Compound	Space group	System	Functional	Remark	Work function [eV]
YAuSi	P-6m2	(11-20) surface, 8.5 Å film	HSE	-	3.91
Ag2MgPt5(1 0 0) surface	I4/mmm	film thickness 7.9 Å	HSE	-	4.87
Ba3CaMg2	P4/mmm	(101) surface, 8.2 Å film	GGA-PBEsol	-	2.63
La2O2Sb(1 0 1) surface	I4/mmm	film thickness 7.7 Å	vdW-DF-cx	doubtful: the cells may differ in a second way, such as a distortion that only some of them made, so their differences needn't come from the stated change	1.35